First-principles data

PdZrSb2 in P4/nmm
functional: PBEsol
density of states within about 0.2 eV of the Fermi energy: 0.404 states/eV per atom
shear modulus (VRH average): 42.50 GPa
aggregate Young's modulus Y (VRH): 113.1 GPa
elastic tensor component C11: 156.1 GPa
elastic tensor component C12: 92.13 GPa
elastic tensor component C13: 90.42 GPa

Ta4VMn5 in P4/mmm, (101) surface, 8.8 Å film
functional: HSE06
density of states within about 0.2 eV of the Fermi energy: 0.309 states/eV per atom

Mn2VS4(001) slab in C2/m, t_film = 10.4 Å
functional: r2SCAN
density of states within about 0.2 eV of the Fermi energy: 0.469 states/eV per atom
spin polarization ratio near the Fermi energy: 99.80 %
highest spin moment of any atom: 4.168 Bohr magnetons

TaRh3(0001) slab in R-3m, t_film = 11.0 Å
functional: r²SCAN+SOC
density of states within about 0.2 eV of the Fermi energy: 0.930 states/eV per atom